{"compound": "Al₂SiS(110) slab", "space_group": "I4̄2d, no. 122", "system": "3.9 Å film", "method": "SCAN+rVV10", "remark": "doubtful: it includes the strain energy of another functional's geometry", "surface formation energy [J/m2]": 0.73}
{"compound": "AuLaBa₂(110) slab", "space_group": "P4mm, no. 99", "system": "8.3 Å film", "method": "PET-MAD-S 1.6 (machine-learned potential)", "surface formation energy [J/m2]": 0.43}
{"compound": "Bi₅InMg₆(010) slab", "space_group": "P1̄, no. 2", "system": "19.6 Å film", "method": "r2SCAN meta-GGA", "surface formation energy [J/m2]": 0.40}
{"compound": "Pb3S2Se", "space_group": "P21/m", "system": "(010) surface, 9.0 Å film", "method": "GGA-PBEsol", "surface formation energy [J/m2]": 0.28}
{"compound": "Cs2TiClBr5", "space_group": "I4mm", "system": "(100) surface, 11.2 Å film", "method": "HSE06 hybrid DFT", "surface formation energy [J/m2]": 0.08}
{"compound": "LaNi2SbN", "space_group": "Cmcm", "system": "(100) surface, 5.6 Å film", "method": "BLYP", "surface formation energy [J/m2]": 1.10}
{"compound": "Pt₂ScSi(110) slab", "space_group": "Cmcm, no. 63", "system": "6.9 Å film", "method": "r2SCAN meta-GGA", "surface formation energy [J/m2]": 2.03}
{"compound": "MgCuZn2Se4", "space_group": "I-42m", "system": "(100) surface, 14.0 Å film", "method": "r2SCAN meta-GGA", "surface formation energy [J/m2]": 0.56}
{"compound": "Mg6Ga5Al", "space_group": "Immm", "system": "(001) surface, 19.2 Å film", "method": "r2SCAN meta-GGA", "surface formation energy [J/m2]": 0.72}
{"compound": "RhRaF₆(112̄0) slab", "space_group": "R3̄m, no. 166", "system": "3.8 Å film", "method": "r2SCAN meta-GGA", "remark": "doubtful: the reference from which the result counts may be unsound", "surface formation energy [J/m2]": 0.26}
{"compound": "PdMoTa₂(110) slab", "space_group": "P4/mmm, no. 123", "system": "9.1 Å film", "method": "EAM (force field)", "surface formation energy [J/m2]": 1.93}
{"compound": "Al5As3Sb2", "space_group": "R3m", "system": "(11-20) surface, 8.3 Å film", "method": "HSE06 hybrid DFT", "surface formation energy [J/m2]": 0.65}